| crystal | system | theory | remark | Te-C distance (center to ligand) [Å] | Te-N distance [Å] | C-Te-N angle [degrees] |
|---|---|---|---|---|---|---|
| gaseous TeMe(NEt2)⁺ | doublet, cation of: (diethylamido)(methyl)tellurium | ωB97X-D3(BJ) | the ion is at best metastable | 2.099 | 1.955 | 98 |